Crystal & Space group & Method & Directionally averaged hole effective mass (harmonic mean) [m0] & Mixing energy relative to GeSi$_3$O$_8$ and SnSi$_3$O$_8$ in the Cmmm structure [meV per atom] \\
\hline
SnGeSi$_6$O$_{16}$ & Immm, no. 71 & GGA-PBEsol & 1.299 & 6.635 \\